Simulation summary

| Formula | Space group | experimental value | Method | Result |
|---|---|---|---|---|
| Ca3Cr2Si3O12 | Ia-3d | density = 3.9 g/cm³ (garnet) | r2SCAN+U | theoretical density 3.84 g/cc |
| Zr3InC2Bi | P2/m | - | r2SCAN | theoretical density 8.01 g/cc; energy relative to the most stable decomposition products 47 meV per atom; cohesion energy 6.03 eV/atom; total DOS at the Fermi energy 0.25 per eV per atom |
| La4GeTe4 | #64 | - | r2SCAN+D4 | theoretical density 6.51 g/cc; energy relative to the most stable decomposition products 44 meV per atom |
| Si2O(BO3)2 | #8 | - | r2SCAN+rVV10 | theoretical density 1.75 g/cc; energy relative to the most stable decomposition products 62 meV per atom; cohesion energy 6.58 eV/atom |
| HfHgB | #164 | - | r2SCAN | theoretical density 13.80 g/cc; energy relative to the most stable decomposition products 0 meV per atom; cohesion energy 4.92 eV/atom; total DOS at the Fermi energy 0.19 per eV per atom |
| CrV2O5 | #63 | - | r2SCAN | theoretical density 4.44 g/cc; energy relative to the most stable decomposition products 49 meV per atom; cohesion energy 5.93 eV/atom; total DOS at the Fermi energy 0.20 per eV per atom |
| Be2WO4N3F2 | #36 | - | r2SCAN+rVV10 | theoretical density 3.52 g/cc; cohesion energy 5.77 eV/atom |
| Bi24O37 | #1 | - | r2SCAN | theoretical density 8.91 g/cc; energy relative to the most stable decomposition products 17 meV per atom |
| Ir4Al3Si | #229 | - | r2SCAN | theoretical density 13.66 g/cc; energy relative to the most stable decomposition products 141 meV per atom; cohesion energy 6.31 eV/atom; total DOS at the Fermi energy 0.46 per eV per atom |
| Cs2PdSe2 | P21/m | - | r2SCAN+rVV10 | theoretical density 4.92 g/cc; energy relative to the most stable decomposition products 83 meV per atom; cohesion energy 3.26 eV/atom |
| Li2RhAs | #216 | - | r2SCAN+rVV10 | theoretical density 6.19 g/cc; energy relative to the most stable decomposition products 118 meV per atom; cohesion energy 3.61 eV/atom; total DOS at the Fermi energy 0.47 per eV per atom |
| Ni5Mo2TeO14 | #146 | - | r2SCAN+U+rVV10 | theoretical density 5.36 g/cc; energy relative to the most stable decomposition products 81 meV per atom |
| Cd7(BO3)4 | #14 | - | r2SCAN | theoretical density 5.79 g/cc; energy relative to the most stable decomposition products 31 meV per atom; cohesion energy 4.69 eV/atom |
| V17S32 | #2 | - | r2SCAN | theoretical density 3.52 g/cc; energy relative to the most stable decomposition products 20 meV per atom; cohesion energy 4.62 eV/atom |
| YMg16Si7O31F | #160 | - | r2SCAN0 | theoretical density 3.69 g/cc |
| CaMn2O4 | #174 | CaMn2O4 (marokite, Pbcm): density = 4.63 g/cm³ (single crystal, X-ray density) | r2SCAN+U | theoretical density 4.57 g/cc; energy relative to the most stable decomposition products 98 meV per atom |